First-principles data

Task: estimate the r2SCAN+rVV10 result for monoclinic P21/c HfO2 with 3.12% cation-site Sr doping and 1.56% of O sites vacant for charge compensation (film constrained in plane to the (001) net of the polar phase, biaxially strained by -2%, own lowest-energy orientation, alloy modeled by one Hf31SrO63 SQS).
Answer: mean Bader charge on Sr atoms 1.58 e, mean Bader charge on Hf atoms 2.71 e and mean Bader charge on O atoms -1.36 e

Task: estimate the DFT-r2SCAN result for an In atom (neighbours O at 2.12, 2.12, 2.14, 2.18 and 2.53 Å; H at 2.23 Å; nearest metal In at 3.37 Å; 2.23 Å from the defect) at interstitial H (charge 0; as H on metal; nearest metals Zn at 1.7 Å, In at 2.2 Å, In at 2.8 Å, In at 3.0 Å and Ga at 3.2 Å) in amorphous In-Ga-Zn-O (In:Ga:Zn = 10:1:1) (remark: a learned potential made the glass; the structure isn't a minimum in HSE06; this method's Ga and In couplings were 30 to 70% too small in two measured radicals; the isotropic part lacks core polarization; this form is never the stable one in HSE06).
Answer: a_iso(¹¹⁵In) -95.0 MHz, A_min(¹¹⁵In) (hyperfine principal value of smallest magnitude) -82.0 MHz, ¹¹⁵In hyperfine coupling tensor principal component (intermediate in magnitude) -100 MHz and principal ¹¹⁵In hyperfine coupling constant of greatest magnitude -102 MHz

Task: estimate the r2SCAN ΔSCF on r2SCAN+rVV10 geometries result for a Cl atom (bonded to 3 F, and to N of the surface) of intact adsorbed ClF3 on a-Si3N4 surface at coverages of 4.3 nm⁻² for NH2 and 4.3 nm⁻² for NH (at a coverage of 0.86/nm²) (remark: not checked against measurements; one small patch, and a learned potential made the glass; the surface is metastable, as it has a lower form; at best metastable, as a reacted form is lower).
Answer: initial-state contribution to the Cl 2p3/2 core-level shift relative to Cl bonded to 3 F in gas-phase ClF3 -2.70 eV

Task: estimate the PBEsol on r2SCAN geometries result for slip by 1/6[11-2] on (111) in Al (Fm-3m) (under 3% compressive strain along the plane's normal, counting the work against that constant stress) (remark: not checked against measurements).
Answer: unstable stacking fault energy γ_usf with relaxation only normal to the slip plane 220 mJ/m² and generalized stacking fault energy (GSFE) at the end of the slip path, relaxed only normal to the fault plane 154 mJ/m²

Task: estimate the r2SCAN on HSE06 geometries result for the Cu_Hf defect in m-hafnium(IV) oxide (charge +1, spin 1, about C1 symmetry, nucleus: O with 3 Hf at 2.07 to 2.17 Å and 1 O at 2.30 Å, 4.97 Å from the atom with the most spin) (remark: a lower, rearranged state exists; the ground state is unsure).
Answer: eQV_zz/h at the ¹⁷O nucleus -3.36 MHz and spin-up minus spin-down electron count in the atom's Voronoi cell 0.242 electrons

Task: estimate the DFT (LDA) result for Gd-substituted polar orthorhombic HfO2 with Gd on 12.5% of cation sites and 3.12% of the O sites vacant to compensate it (cell relaxed to zero stress, single Hf28Gd4O62 SQS, all units switched together through Pbcm, oxygen penetrating the cation planes) (remark: the same calculation in r2SCAN+rVV10 missed its lab check; real films switch at far lower fields).
Answer: Ec,int from the path's maximum slope, forward direction 22.7 MV/cm and intrinsic Ec from the steepest slope of the path (backward) 29.6 MV/cm

Task: estimate the r2SCAN+rVV10//rev-vdW-DF2 result for the reaction Rh(C2H4)2(Cp)* + H* → Rh(C2H4)2* + CpH* on Rh(211) (remark: the same calculation in rev-vdW-DF2 missed its lab check; only an estimate, as no saddle converged; the slab's lower magnetic state isn't used).
Answer: reaction barrier referenced to the separately adsorbed reactants 0.86 eV

Task: estimate the PBE0-D3(BJ)//ωB97X-D3(BJ) result for gaseous AsF (name: arsenic monofluoride) (remark: not checked against measurements).
Answer: ionisation energy (vertical) 9.50 eV, ionization energy (adiabatic) 9.40 eV, electron affinity (vertical) 0.88 eV, EA (adiabatic) 0.98 eV and vertical photodetachment energy of the anion 1.07 eV

Q: What does rev-vdW-DF2 give for SiI3CH2CHCH2 adspecies on the Si termination of NiSi2(111) (remark: this method missed its lab check on binding energies)?
A: The harmonic free energy of adsorption at 10 Pa and 200 °C is 0.29 eV, the harmonic free energy of adsorption at 10 Pa and 300 °C is 0.61 eV and the harmonic free energy of adsorption at 10 Pa and 400 °C is 0.94 eV.

Q: What does LAK on r2SCAN geometries give for an O atom (bonded to 3 In and 1 Zn; 3.17 Å from the defect) at interstitial H (charge -1; as H on metal; nearest metals In at 1.8 Å, In at 2.1 Å, Zn at 2.6 Å, Ga at 3.1 Å and In at 3.2 Å) in amorphous In-Ga-Zn-O (In:Ga:Zn = 3:1:2) (remark: such values missed their lab check; a learned potential made the glass; usually not the lowest form at this charge)?
A: The C_Q(¹⁷O) is -2.04 MHz.

Task: estimate the RPBE//r2SCAN+rVV10 result for a neutral As atom on Si's site in clean (111) surface of silicon in its 2×2 adatom reconstruction (periodic surface cell, 1.54 nm²) (remark: r2SCAN+rVV10 missed its lab check).
Answer: segregation energy from the sixth atomic layer to an adatom's place (negative if favourable) -0.81 eV, segregation energy from the sixth atomic layer to the top atomic layer (a site that bears an adatom) (negative if favourable) -0.63 eV, segregation energy from the sixth atomic layer to the top atomic layer (a threefold site) (negative if favourable) -1.39 eV, total-energy difference E_2nd layer − E_6th layer -0.30 eV and ΔE_seg from layer 6 to layer 3, negative when the atom prefers layer 3 -0.21 eV

Q: What does LC-ωPBE-D3(BJ)/SMD//B3LYP-D4 give for aqueous-phase hydrolysis by H2O of the Si–O bond of the SiO_xN_y model cluster Si(NHSiH3)(OSiH3)(OH)-OSiH3 (+3 explicit H2O, pure H2O, associative) (remark: this method missed its lab check)?
A: The free energy of the pre-reaction complex with respect to the isolated reactants at 25 °C is 13.7 kJ mol⁻¹, the Gibbs free energy of the first intermediate (adduct) relative to the separated reactants at 25 °C is 47.2 kJ mol⁻¹, the relative Gibbs energy of the adduct INT2 (25 °C, separated reactants as zero) is 81.0 kJ mol⁻¹, the G(INT3, adduct) − G(separated reactants) at 25 °C is 73.8 kJ mol⁻¹ and the Gibbs free energy of the product complex relative to the separated reactants at 25 °C is 29.7 kJ mol⁻¹.

Task: estimate the DFT-r2SCAN result for vacancy-assisted Ag migration in nickel monoaluminide (No. 221) (substituting for Ni, as a complex with a vacant Ni site) (remark: not checked against measurements).
Answer: impurity–vacancy binding energy (positive if attractive) 0.07 eV

Q: What does transition-state theory on r2SCAN+rVV10 give for the reaction Si-H* + HfCl4 → Si-Cl* + HfHCl3 on H/4H-SiC(0001) (one H on every first-layer Si) (lateral cell area 0.98 nm², under 10 Pa of gas) (remark: this method missed its lab check on sticking probabilities; on the hexagonally stacked one of this polytype's two terraces)?
A: The activation energy of the reaction from the adsorbed state, from the local Arrhenius slope at 250 °C is 1.58 eV, the log10(ν / s⁻¹) of the reaction out of the adsorbed state at 250 °C is 11.8, the log10 of the rate constant from the adsorbed state in s⁻¹ at 250 °C is -3.4 and the log10 of the reaction probability at 250 °C is -17.5.

Q: What does harmonic transition-state theory on optB88-vdW//rev-vdW-DF2 give for PtF2* + H* → PtF* + HF* on the Si-terminated PtSi(011) surface (b < a < c) (remark: the same calculation in rev-vdW-DF2 missed its lab check on barriers; a lower minimum lies just before the saddle; only an estimate, as no saddle converged; further bonds break past the saddle)?
A: The log10(kf/s⁻¹) at 200 °C, per site at unit coverages is 3.0, the log10(kf/s⁻¹) at 300 °C, per site at unit coverages is 4.7 and the log10(kf/s⁻¹) at 400 °C, per site at unit coverages is 6.0.

Task: estimate the RPBE + defect scattering theory result for off-center N_Cu in Al3Cu2 (No. 164) (remark: not checked against measurements).
Answer: average residual resistivity per at.% over crystal directions, dilute limit 24.5 μΩ cm per at.%

Q: What does optB88-vdW on rev-vdW-DF2 geometries give for an ordered monolayer of the phosphonic acid C11H25O3P (R-PO(OH)2 → RPO3H* + ½ H2, R = undecyl) on clean TiN(100) surface (1-molecule cell, 3.74 molecules/nm²) (remark: not checked against measurements)?
A: The energy change per molecule on reaction of the gas with the uncoated surface (negative if energy is released) is -4.45 eV.

Q: What does r2SCAN+rVV10 give for fluorinated α-Al2O3(0001) (15.3 bridging F nm⁻²) after exchange of 2.9 O nm⁻² for 2 F apiece (1.37 nm^2 surface supercell) (remark: a rebuilt layer, which a real surface needn't reach)?
A: The total number of ruptured back bonds in the cell is 2.

Q: What does scalar-relativistic LDA give for an isolated system of one neutral silicon atom and one neutral antimony atom (zero of energy at infinitely separated atoms, lowest electronic state obtained) (remark: not checked against measurements)?
A: The E_int at R = 0.7 Å is 477.7 eV, the E_int at R = 0.8 Å is 289.4 eV, the E_int at R = 0.9 Å is 178.5 eV, the E_int at R = 1 Å is 113.5 eV, the E_int at R = 1.1 Å is 74.15 eV and the E_int at R = 1.2 Å is 49.08 eV.

Task: estimate the DFT-HSE06 result for an O vacancy with added S near the interface of amorphous HfO2 on amorphous In3GaZn2O8 (0.5 Å into the amorphous In3GaZn2O8 from interface 1) (remark: one site in one model; shallow levels aren't counted; includes a wider rearrangement of the stack).
Answer: stable charge state at the a-In3GaZn2O8 VBM 4 e and q(EF = E_CBM), a-In3GaZn2O8 0.00 e

Task: estimate the DFT-PBEsol result for t-phase ZrO2 (space group P42/nmc) with 6.25 cation% La and 6.25 cation% Ta (film constrained in plane to the (001) net of the polar phase, biaxially strained by +2%, own lowest-energy orientation, alloy modeled by one Zr28La2Ta2O64 SQS) (remark: not checked against measurements; the tetragonal cell is distorted, and is tetragonal only on average).
Answer: shortest axis of the pseudocubic unit cell 5.061 Å, second-longest pseudocubic lattice parameter 5.188 Å and longest pseudocubic axis 5.382 Å

Q: What does r2SCAN-D4//PBE0-D3(BJ) give for the gas-phase reaction Cu(NEt2) → Cu(NHEt) + C2H4 (remark: not checked against measurements; the program warned about an electronic state)?
A: The HTS − H_reactants at 298 K, single step is 200.7 kJ mol⁻¹.

Q: What does r2SCAN+rVV10 give for a gain peak (mostly the Si-H stretch of SiH bonded to three Si) in the infrared difference spectrum (after less before, reacting groups only, field normal to the surface, 20 cm-1 line width) of the step SiH3Cl(g) → SiH3* + Cl* (at two bonded surface atoms (bare Si and bare Si)) on Si(110) slab with H atoms on the remaining surface sites (supercell cross-section 1.3 nm²) (remark: not checked against measurements; this method's intensities are noisy on Si and Ge, and weak ones by twofold or more; the product may have lower forms)?
A: The IR intensity gained per cell (single-line equivalent at equal height) is 10 km/mol.

Task: estimate the RPBE//rev-vdW-DF2 result for BF adsorbed on Mo(321) already carrying 23.4 B adatoms per square nanometre (cell cross-section 1.11 nm^2) (remark: the same calculation in rev-vdW-DF2 missed its lab check on clean surfaces; the layer has a lower arrangement that the search missed).
Answer: E_form (ref. BH3(g), HF(g), H2(g)) -2.02 eV and ΔE_ads relative to the clean surface (positive = weaker adsorption) 0.32 eV